Relaxed structures from a DFT study of CH3CHCH2 adsorbed on Si-terminated PtSi(011) (axes b < a < c) precovered with 12.7 Pt per nm²

They can include metastable forms and reference structures, such as a clean host or a free molecule. Learned potentials proposed many of the starting structures, and made any amorphous part.

A slab (C3H6Pt68Si48), relaxed in rev-vdW-DF2 with the first 48 atoms held:
125
Lattice="13.2958 0 0 -5.9615 11.8844 0 0 0 27.5" pbc="T T F"
Si 6.135 1.099 6
Si 12.101 1.52 6
Si 1.321 4.07 6
Si 7.286 4.491 6
Si -3.494 7.041 6
Si 2.472 7.462 6
Si 4.988 10.012 6
Si -2.342 10.433 6
Pt 3.877 0.831 6.859
Pt 8.06 2.352 6.859
Pt -0.938 3.802 6.859
Pt 3.245 5.323 6.859
Pt 7.544 6.773 6.859
Pt -1.569 8.294 6.859
Pt 2.729 9.744 6.859
Pt 6.912 11.265 6.859
Pt 10.164 0.376 7.21
Pt 1.167 1.826 7.21
Pt 5.35 3.347 7.21
Pt 9.648 4.797 7.21
Pt 0.535 6.318 7.21
Pt 4.834 7.768 7.21
Pt -4.279 9.289 7.21
Pt 0.019 10.739 7.21
Si 7.906 0.108 8.069
Si 10.422 2.658 8.069
Si 3.091 3.079 8.069
Si 5.607 5.629 8.069
Si -1.723 6.051 8.069
Si 0.793 8.601 8.069
Si 6.758 9.022 8.069
Si -4.021 11.572 8.069
Si 4.608 0.151 9.099
Si 7.124 2.701 9.099
Si -0.206 3.122 9.099
Si 2.31 5.672 9.099
Si 8.275 6.093 9.099
Si -2.505 8.643 9.099
Si 3.461 9.065 9.099
Si 5.977 11.615 9.099
Pt 0.567 0.984 9.958
Pt 4.866 2.433 9.958
Pt 9.049 3.955 9.958
Pt 0.051 5.405 9.958
Pt 4.234 6.926 9.958
Pt 8.533 8.376 9.958
Pt -0.58 9.897 9.958
Pt 3.719 11.347 9.958
Pt 11.162 1.974 10.229
Pt 2.154 3.441 10.245
Pt 6.347 4.951 10.225
Pt -2.65 6.42 10.243
Pt 1.521 7.904 10.247
Pt 5.826 9.382 10.244
Pt -3.284 10.89 10.24
Pt 6.972 0.465 10.253
Si -1.889 4.252 11.137
Si 6.585 7.221 11.143
Si 1.774 10.183 11.119
Si 2.921 1.28 11.161
Si 8.873 1.708 11.194
Si 4.027 4.705 11.19
Si -0.747 7.64 11.233
Si 7.716 10.631 11.197
Si 4.482 10.571 12.245
Si -0.388 1.262 12.35
Si 5.56 1.59 12.258
Si 8.053 4.186 12.348
Si 0.753 4.629 12.287
Si 3.282 7.182 12.331
Si 9.211 7.565 12.268
Si -1.575 10.161 12.321
Pt 10.485 0.969 12.846
Pt 1.619 2.461 12.837
Pt 5.649 3.882 12.773
Pt 10.044 5.392 12.798
Pt 5.282 8.383 12.833
Pt -3.97 9.839 12.842
Pt 0.452 11.304 12.841
Pt 0.876 6.907 12.919
Pt 3.644 0.415 13.249
Pt -1.198 3.401 13.229
Pt 7.283 6.354 13.225
Pt 2.564 9.364 13.175
Pt 7.825 2.016 13.318
Pt 6.745 11.002 13.343
Pt 3.063 5.061 13.378
Pt -1.767 8.029 13.365
Si 4.643 3.481 14.84
Si 9.379 0.467 14.874
Pt 8.486 4.43 14.896
Si -0.346 6.558 14.933
Pt 0.056 1.606 14.961
Pt 3.806 7.548 14.964
Si 8.493 9.38 15.001
Pt -1.097 10.488 15.021
Si 1.194 10.005 15.115
Si 2.306 0.907 15.301
Si 10.811 3.65 15.362
Si 6.005 6.771 15.369
Pt -2.549 6.029 15.466
Pt 6.159 9.202 15.547
Pt 7.12 0.444 15.635
Pt 2.344 3.329 15.55
Pt -0.213 4.295 15.591
Pt 8.284 7.127 15.646
Pt 4.562 1.316 15.687
Pt 3.454 10.133 15.68
Pt 11.463 0.009 15.81
Pt 1.788 6.176 15.958
Pt -2.799 8.71 15.976
Pt 6.55 3.178 16.137
Pt 9.254 2.251 16.295
Pt 4.494 5.26 16.255
Pt -5.109 11.258 16.259
Pt 0.022 8.376 16.355
C 1.701 6.548 18.025
C 0.682 7.585 18.234
H 2.725 6.857 18.273
H 1.447 5.564 18.443
H -1 6.228 18.459
H 1.095 8.536 18.616
C -0.601 7.146 18.915
H -1.385 7.917 18.892
H -0.382 6.931 19.977

A slab (C3H6Pt68Si48), relaxed in rev-vdW-DF2 with the first 48 atoms held:
125
Lattice="13.2958 0 0 -5.9615 11.8844 0 0 0 27.5" pbc="T T F"
Si 6.135 1.099 6
Si 12.101 1.52 6
Si 1.321 4.07 6
Si 7.286 4.491 6
Si -3.494 7.041 6
Si 2.472 7.462 6
Si 4.988 10.012 6
Si -2.342 10.433 6
Pt 3.877 0.831 6.859
Pt 8.06 2.352 6.859
Pt -0.938 3.802 6.859
Pt 3.245 5.323 6.859
Pt 7.544 6.773 6.859
Pt -1.569 8.294 6.859
Pt 2.729 9.744 6.859
Pt 6.912 11.265 6.859
Pt 10.164 0.376 7.21
Pt 1.167 1.826 7.21
Pt 5.35 3.347 7.21
Pt 9.648 4.797 7.21
Pt 0.535 6.318 7.21
Pt 4.834 7.768 7.21
Pt -4.279 9.289 7.21
Pt 0.019 10.739 7.21
Si 7.906 0.108 8.069
Si 10.422 2.658 8.069
Si 3.091 3.079 8.069
Si 5.607 5.629 8.069
Si -1.723 6.051 8.069
Si 0.793 8.601 8.069
Si 6.758 9.022 8.069
Si -4.021 11.572 8.069
Si 4.608 0.151 9.099
Si 7.124 2.701 9.099
Si -0.206 3.122 9.099
Si 2.31 5.672 9.099
Si 8.275 6.093 9.099
Si -2.505 8.643 9.099
Si 3.461 9.065 9.099
Si 5.977 11.615 9.099
Pt 0.567 0.984 9.958
Pt 4.866 2.433 9.958
Pt 9.049 3.955 9.958
Pt 0.051 5.405 9.958
Pt 4.234 6.926 9.958
Pt 8.533 8.376 9.958
Pt -0.58 9.897 9.958
Pt 3.719 11.347 9.958
Pt 11.166 1.978 10.223
Pt 2.155 3.443 10.23
Pt 6.352 4.957 10.248
Pt -2.662 6.409 10.247
Pt 1.53 7.919 10.234
Pt 6.961 0.456 10.25
Pt 5.82 9.38 10.254
Pt -3.286 10.881 10.252
Si 2.919 1.287 11.123
Si -1.903 4.253 11.142
Si 6.593 7.227 11.131
Si 8.852 1.716 11.169
Si 4.056 4.679 11.201
Si -0.771 7.67 11.186
Si 1.763 10.187 11.17
Si 7.737 10.607 11.205
Si -0.426 1.217 12.343
Si 5.544 1.635 12.304
Si 8.078 4.187 12.328
Si 0.723 4.599 12.254
Si 3.237 7.187 12.31
Si 9.308 7.594 12.259
Si 4.423 10.504 12.264
Si -1.566 10.193 12.368
Pt 10.471 0.913 12.78
Pt 1.554 2.437 12.791
Pt 5.67 3.928 12.848
Pt 10.074 5.396 12.847
Pt 0.845 6.864 12.819
Pt 5.263 8.316 12.855
Pt -3.967 9.859 12.917
Pt 0.461 11.339 12.873
Pt 3.585 0.477 13.226
Pt -1.198 3.387 13.22
Pt 7.377 6.377 13.199
Pt 7.85 2.038 13.314
Pt 3.057 5.061 13.337
Pt -1.726 8.034 13.335
Pt 2.514 9.328 13.255
Pt 6.684 10.936 13.311
Si 9.43 0.572 14.844
Pt 0.041 1.474 14.891
Pt 8.53 4.468 14.914
Si 8.123 9.324 14.885
Si 4.593 3.676 14.955
Si 0.129 6.374 15.008
Pt -1.252 10.587 14.981
Si 5.996 7.096 15.087
Pt 3.695 7.604 15.097
Si 1.05 9.964 15.196
Si 10.805 3.815 15.31
Si 2.393 0.667 15.418
Pt 2.333 3.057 15.408
Pt -2.22 6.199 15.481
Pt 7.153 0.446 15.621
Pt 4.641 1.396 15.605
Pt -0.169 4.132 15.639
Pt 5.872 9.444 15.594
Pt 8.325 7.051 15.729
Pt 3.305 10.305 15.71
Pt -3.069 8.913 15.91
Pt 2.117 5.684 15.975
Pt 11.357 0.264 16.118
Pt 6.599 3.204 16.123
Pt -0.329 8.331 16.109
Pt -5.206 11.166 16.25
Pt 9.352 2.313 16.321
Pt 4.943 5.471 16.35
C 8.736 7.319 17.823
C -3.509 8.355 17.894
H 9.12 6.31 18.039
H 7.016 8.594 18.209
H -2.535 8.006 18.266
H 6.677 6.848 18.365
H -3.826 9.293 18.373
C 7.435 7.628 18.535
H 7.626 7.688 19.622

A slab (C3H6Pt68Si48), relaxed in rev-vdW-DF2 with the first 48 atoms held:
125
Lattice="13.2958 0 0 -5.9615 11.8844 0 0 0 27.5" pbc="T T F"
Si 6.135 1.099 6
Si 12.101 1.52 6
Si 1.321 4.07 6
Si 7.286 4.491 6
Si -3.494 7.041 6
Si 2.472 7.462 6
Si 4.988 10.012 6
Si -2.342 10.433 6
Pt 3.877 0.831 6.859
Pt 8.06 2.352 6.859
Pt -0.938 3.802 6.859
Pt 3.245 5.323 6.859
Pt 7.544 6.773 6.859
Pt -1.569 8.294 6.859
Pt 2.729 9.744 6.859
Pt 6.912 11.265 6.859
Pt 10.164 0.376 7.21
Pt 1.167 1.826 7.21
Pt 5.35 3.347 7.21
Pt 9.648 4.797 7.21
Pt 0.535 6.318 7.21
Pt 4.834 7.768 7.21
Pt -4.279 9.289 7.21
Pt 0.019 10.739 7.21
Si 7.906 0.108 8.069
Si 10.422 2.658 8.069
Si 3.091 3.079 8.069
Si 5.607 5.629 8.069
Si -1.723 6.051 8.069
Si 0.793 8.601 8.069
Si 6.758 9.022 8.069
Si -4.021 11.572 8.069
Si 4.608 0.151 9.099
Si 7.124 2.701 9.099
Si -0.206 3.122 9.099
Si 2.31 5.672 9.099
Si 8.275 6.093 9.099
Si -2.505 8.643 9.099
Si 3.461 9.065 9.099
Si 5.977 11.615 9.099
Pt 0.567 0.984 9.958
Pt 4.866 2.433 9.958
Pt 9.049 3.955 9.958
Pt 0.051 5.405 9.958
Pt 4.234 6.926 9.958
Pt 8.533 8.376 9.958
Pt -0.58 9.897 9.958
Pt 3.719 11.347 9.958
Pt 6.979 0.479 10.242
Pt 11.149 1.961 10.247
Pt 2.159 3.438 10.245
Pt 6.345 4.948 10.241
Pt 1.533 7.917 10.23
Pt 5.821 9.383 10.243
Pt -3.281 10.894 10.224
Pt -2.656 6.407 10.252
Si 2.918 1.278 11.144
Si -1.893 4.24 11.118
Si 1.777 10.196 11.134
Si 8.882 1.697 11.235
Si 4.052 4.686 11.196
Si 6.588 7.223 11.159
Si -0.756 7.649 11.195
Si 7.692 10.648 11.19
Si 0.82 4.627 12.243
Si -0.388 1.241 12.33
Si 5.543 1.625 12.269
Si 8.055 4.218 12.323
Si 3.282 7.202 12.349
Si 9.226 7.532 12.258
Si -1.572 10.127 12.349
Si 4.415 10.576 12.291
Pt 1.614 2.438 12.836
Pt 5.661 3.896 12.848
Pt 10.083 5.363 12.84
Pt 0.855 6.909 12.847
Pt 5.287 8.408 12.834
Pt -3.978 9.826 12.77
Pt 0.419 11.337 12.798
Pt 10.505 0.969 12.924
Pt 3.618 0.411 13.226
Pt -1.1 3.422 13.173
Pt 7.311 6.357 13.247
Pt 2.465 9.338 13.223
Pt 3.082 5.057 13.341
Pt -1.805 7.957 13.318
Pt 7.867 2.087 13.368
Pt 6.73 11.005 13.376
Si 8.318 9.424 14.838
Si -0.258 6.402 14.87
Pt -1.136 10.367 14.892
Si 9.302 0.637 14.959
Pt 0.141 1.602 14.968
Si 4.86 3.427 15.018
Pt 8.528 4.536 15.017
Pt 3.727 7.547 14.955
Si 10.817 4.066 15.104
Si 5.974 6.844 15.301
Si 2.346 0.834 15.369
Si 1.191 9.582 15.366
Pt 7.096 0.075 15.46
Pt 2.511 3.26 15.544
Pt 6.02 9.271 15.547
Pt 4.629 1.174 15.647
Pt -2.513 6.387 15.637
Pt 3.462 10.241 15.57
Pt -0.217 4.184 15.681
Pt 8.23 7.26 15.68
Pt 1.834 5.944 15.788
Pt 11.431 0.212 15.99
Pt 6.859 2.741 15.991
Pt -3.075 9.125 16.14
Pt 4.515 5.314 16.255
Pt -0.375 8.188 16.292
Pt -5.12 11.202 16.256
Pt 9.682 2.447 16.387
C 11.352 0.489 18.089
C 10.471 1.663 18.196
H 12.406 0.73 18.298
H 5.57 10.245 18.526
H 3.894 10.856 18.524
H 10.961 2.572 18.576
H 9.509 1.449 18.692
C 4.935 11.105 18.781
H 4.992 11.257 19.875

A slab (C3H6Pt68Si48), relaxed in rev-vdW-DF2 with the first 48 atoms held:
125
Lattice="13.2958 0 0 -5.9615 11.8844 0 0 0 27.5" pbc="T T F"
Si 6.135 1.099 6
Si 12.101 1.52 6
Si 1.321 4.07 6
Si 7.286 4.491 6
Si -3.494 7.041 6
Si 2.472 7.462 6
Si 4.988 10.012 6
Si -2.342 10.433 6
Pt 3.877 0.831 6.859
Pt 8.06 2.352 6.859
Pt -0.938 3.802 6.859
Pt 3.245 5.323 6.859
Pt 7.544 6.773 6.859
Pt -1.569 8.294 6.859
Pt 2.729 9.744 6.859
Pt 6.912 11.265 6.859
Pt 10.164 0.376 7.21
Pt 1.167 1.826 7.21
Pt 5.35 3.347 7.21
Pt 9.648 4.797 7.21
Pt 0.535 6.318 7.21
Pt 4.834 7.768 7.21
Pt -4.279 9.289 7.21
Pt 0.019 10.739 7.21
Si 7.906 0.108 8.069
Si 10.422 2.658 8.069
Si 3.091 3.079 8.069
Si 5.607 5.629 8.069
Si -1.723 6.051 8.069
Si 0.793 8.601 8.069
Si 6.758 9.022 8.069
Si -4.021 11.572 8.069
Si 4.608 0.151 9.099
Si 7.124 2.701 9.099
Si -0.206 3.122 9.099
Si 2.31 5.672 9.099
Si 8.275 6.093 9.099
Si -2.505 8.643 9.099
Si 3.461 9.065 9.099
Si 5.977 11.615 9.099
Pt 0.567 0.984 9.958
Pt 4.866 2.433 9.958
Pt 9.049 3.955 9.958
Pt 0.051 5.405 9.958
Pt 4.234 6.926 9.958
Pt 8.533 8.376 9.958
Pt -0.58 9.897 9.958
Pt 3.719 11.347 9.958
Pt 6.968 0.47 10.243
Pt 11.162 1.981 10.224
Pt 2.165 3.45 10.243
Pt 6.335 4.933 10.246
Pt -2.656 6.411 10.243
Pt 1.53 7.919 10.241
Pt -3.281 10.888 10.23
Pt 5.825 9.378 10.252
Si 2.925 1.282 11.135
Si -1.897 4.25 11.143
Si 6.587 7.212 11.118
Si 8.839 1.734 11.189
Si 4.068 4.668 11.235
Si -0.764 7.659 11.197
Si 1.773 10.195 11.159
Si 7.726 10.62 11.195
Si 9.296 7.599 12.243
Si -0.424 1.212 12.347
Si 5.563 1.662 12.293
Si 8.095 4.213 12.335
Si 0.73 4.594 12.268
Si 3.239 7.187 12.321
Si 4.413 10.502 12.256
Si -1.532 10.174 12.353
Pt 10.465 0.91 12.767
Pt 1.565 2.422 12.798
Pt 10.099 5.413 12.833
Pt 0.844 6.867 12.844
Pt 5.265 8.334 12.841
Pt -3.958 9.879 12.848
Pt 0.474 11.378 12.837
Pt 5.69 3.94 12.924
Pt 3.614 0.428 13.226
Pt -1.197 3.378 13.223
Pt 7.376 6.396 13.175
Pt 2.497 9.327 13.245
Pt -1.735 8.027 13.342
Pt 6.68 10.928 13.319
Pt 7.875 2.087 13.374
Pt 3.05 5.059 13.367
Si 9.464 0.505 14.835
Pt 0.012 1.454 14.893
Pt 8.603 4.556 14.946
Si 8.232 9.367 14.873
Si 4.492 3.607 14.956
Si 0.019 6.401 15.006
Pt 3.718 7.505 15.014
Pt -1.096 10.515 14.954
Si 6.004 7.019 15.122
Si 1.156 9.824 15.294
Si 2.336 0.679 15.363
Si 10.813 3.794 15.357
Pt 2.279 3.058 15.458
Pt -2.321 6.218 15.542
Pt 7.163 0.361 15.555
Pt 4.61 1.33 15.578
Pt -0.198 4.147 15.642
Pt 5.973 9.348 15.629
Pt 8.268 7.146 15.681
Pt 3.415 10.225 15.679
Pt -2.979 8.908 15.804
Pt 6.61 3.191 16.026
Pt 2.022 5.729 15.984
Pt 11.371 0.2 16.132
Pt 9.313 2.276 16.256
Pt -0.292 8.286 16.255
Pt -5.183 11.158 16.288
Pt 4.835 5.414 16.395
C 6.4 3.412 18.125
C 5.456 4.536 18.22
H 5.943 2.439 18.363
H 8.216 4.558 18.485
H 8.445 2.784 18.583
H 4.448 4.248 18.562
H 5.854 5.42 18.742
C 7.744 3.613 18.793
H 7.6 3.641 19.889

A slab (Pt68Si48), relaxed in rev-vdW-DF2 with the first 48 atoms held:
116
Lattice="13.2958 0 0 -5.9615 11.8844 0 0 0 27.5" pbc="T T F"
Si 6.135 1.099 6
Si 12.101 1.52 6
Si 1.321 4.07 6
Si 7.286 4.491 6
Si -3.494 7.041 6
Si 2.472 7.462 6
Si 4.988 10.012 6
Si -2.342 10.433 6
Pt 3.877 0.831 6.859
Pt 8.06 2.352 6.859
Pt -0.938 3.802 6.859
Pt 3.245 5.323 6.859
Pt 7.544 6.773 6.859
Pt -1.569 8.294 6.859
Pt 2.729 9.744 6.859
Pt 6.912 11.265 6.859
Pt 10.164 0.376 7.21
Pt 1.167 1.826 7.21
Pt 5.35 3.347 7.21
Pt 9.648 4.797 7.21
Pt 0.535 6.318 7.21
Pt 4.834 7.768 7.21
Pt -4.279 9.289 7.21
Pt 0.019 10.739 7.21
Si 7.906 0.108 8.069
Si 10.422 2.658 8.069
Si 3.091 3.079 8.069
Si 5.607 5.629 8.069
Si -1.723 6.051 8.069
Si 0.793 8.601 8.069
Si 6.758 9.022 8.069
Si -4.021 11.572 8.069
Si 4.608 0.151 9.099
Si 7.124 2.701 9.099
Si -0.206 3.122 9.099
Si 2.31 5.672 9.099
Si 8.275 6.093 9.099
Si -2.505 8.643 9.099
Si 3.461 9.065 9.099
Si 5.977 11.615 9.099
Pt 0.567 0.984 9.958
Pt 4.866 2.433 9.958
Pt 9.049 3.955 9.958
Pt 0.051 5.405 9.958
Pt 4.234 6.926 9.958
Pt 8.533 8.376 9.958
Pt -0.58 9.897 9.958
Pt 3.719 11.347 9.958
Pt 6.973 0.472 10.236
Pt 11.156 1.967 10.227
Pt 6.345 4.948 10.24
Pt 1.531 7.916 10.232
Pt 5.819 9.378 10.243
Pt -3.281 10.893 10.224
Pt 2.154 3.436 10.25
Pt -2.658 6.407 10.258
Si 2.912 1.278 11.145
Si -1.891 4.239 11.127
Si 1.78 10.193 11.135
Si 8.871 1.705 11.207
Si 4.052 4.688 11.188
Si 6.585 7.221 11.163
Si -0.756 7.647 11.202
Si 7.699 10.638 11.183
Si 0.846 4.626 12.239
Si -0.394 1.249 12.32
Si 5.544 1.628 12.262
Si 8.061 4.222 12.326
Si 3.279 7.213 12.35
Si 9.231 7.542 12.275
Si 4.405 10.571 12.299
Si -1.57 10.13 12.354
Pt 5.664 3.897 12.844
Pt 5.286 8.404 12.843
Pt -3.974 9.842 12.786
Pt 0.42 11.341 12.797
Pt 10.489 0.979 12.862
Pt 1.609 2.428 12.858
Pt 10.09 5.357 12.856
Pt 0.856 6.91 12.855
Pt 3.624 0.421 13.225
Pt -1.08 3.426 13.186
Pt 2.46 9.351 13.235
Pt 7.87 2.09 13.345
Pt 3.1 5.065 13.338
Pt 7.317 6.361 13.252
Pt -1.805 7.96 13.329
Pt 6.72 11.01 13.341
Si -0.291 6.415 14.872
Si 8.306 9.519 14.869
Pt -1.105 10.377 14.892
Si 9.393 0.671 14.957
Pt 0.118 1.611 15.012
Si 4.895 3.422 15.026
Pt 3.73 7.598 14.989
Si 10.794 4.072 15.095
Pt 8.507 4.601 15.064
Si 2.351 0.878 15.332
Si 5.977 6.869 15.299
Pt 7.144 0.098 15.425
Si 1.213 9.599 15.412
Pt 2.526 3.283 15.539
Pt 6.027 9.289 15.564
Pt 3.477 10.262 15.59
Pt 4.647 1.176 15.651
Pt -0.244 4.199 15.706
Pt 1.826 5.957 15.717
Pt -2.527 6.401 15.659
Pt 8.228 7.321 15.665
Pt 11.465 0.152 15.947
Pt 6.901 2.732 15.984
Pt -3.061 9.145 16.127
Pt 4.504 5.33 16.221
Pt 9.732 2.457 16.347
Pt -0.372 8.2 16.302
Pt -5.043 11.26 16.34
